Calculated properties

r2SCAN on HSE06 geometries gives the point defect Wᵢ in diamond cubic silicon [Fd3̄m] (charge +1, spin 1/2, about C3v symmetry, nucleus: Si with 4 Si at 2.35 to 2.36 Å, 6.09 Å from the atom with the most spin, mean of 6 alike) (remark: sensitive to the k-mesh; the isotropic part lacks core polarization) an isotropic ²⁹Si hyperfine coupling a of -4.62 MHz and an axial ²⁹Si hyperfine coupling b (A∥ = a + 2b) of -0.67 MHz.